formula  system  theory  remark  charge state stable throughout the band gap of amorphous InGaZnO4 [e]
an O vacancy with added F near the interface of amorphous SiO2 on amorphous InGaZnO4  1.3 Å into the amorphous InGaZnO4 from interface 1  HSE06  one site in one model; shallow levels aren't counted  1